Simulation summary

Compound; Symmetry; Functional; Result
RbTeCl6; R-3m; r²SCAN+rVV10; "nearest-neighbour bond length d(Te–Cl) 2.46 Å; nearest-neighbour bond length d(Rb–Cl) 3.39 Å"
IrCu7Zn3; Cm, monoclinic; r²SCAN; "unscreened plasma frequency 4.39 eV; rms electron group velocity at EF 5.31 ×10⁵ m/s; figure of merit ρ0λ 14.4 ×10⁻¹⁶ Ω m²; lowest plasma frequency ωp 3.54 eV; largest intraband plasma frequency 5.22 eV; ρλ product along the best axis 10.5 ×10⁻¹⁶ Ω m²"